DFT (r2SCAN) gives orthorhombic Ti$_{2}$VB$_{4}$ [No. 44] an electrical resistivity of a square nanowire 8 nm wide at 300 K (r2SCAN) of 18.6 micro-ohm cm.

DFT (r2SCAN) gives cubic MgIrCuBe [No. 216] an electrical resistivity of a square nanowire 8 nm wide at 300 K (r2SCAN) of 19.2 micro-ohm cm.

DFT (r2SCAN) gives YThB4C2 [Pmm2] an electrical resistivity of a square nanowire 8 nm wide at 300 K (r2SCAN) of 33.5 micro-ohm cm.

DFT (r2SCAN) gives hexagonal LiNiSn [No. 194] an electrical resistivity of a square nanowire 8 nm wide at 300 K (r2SCAN) of 20.9 micro-ohm cm.

DFT (r2SCAN) predicts that tetragonal LiLaBiSb [No. 129] has an electrical resistivity of a square nanowire 8 nm wide at 300 K (r2SCAN) of 70.1 micro-ohm cm.

DFT (r2SCAN) predicts that ZrAs2 [P4/nmm] has an electrical resistivity of a square nanowire 8 nm wide at 300 K (r2SCAN) of 34.7 micro-ohm cm.

DFT (r2SCAN) gives cubic LuPtSn [No. 216] an electrical resistivity of a square nanowire 8 nm wide at 300 K (r2SCAN) of 50.2 micro-ohm cm.

DFT (r2SCAN) gives hexagonal BaCu$_{2}$ [No. 191] an electrical resistivity of a square nanowire 8 nm wide at 300 K (r2SCAN) of 30.4 micro-ohm cm.